{"compound": "VCrGaC", "space_group": "No. 164", "method": "r²SCAN", "magnitude of e²qQ/h at the Cr site [MHz]": 4.34, "Cr NQR frequency ν_NQR (highest line) [MHz]": 2.22, "Ga-site Vzz [×10²¹ V/m²]": -12.9, "(Vxx − Vyy)/Vzz at the Ga site": 0.05, "magnitude of e²qQ/h at the Ga site [MHz]": 53.2, "Ga NQR frequency ν_NQR (highest line) [MHz]": 26.6}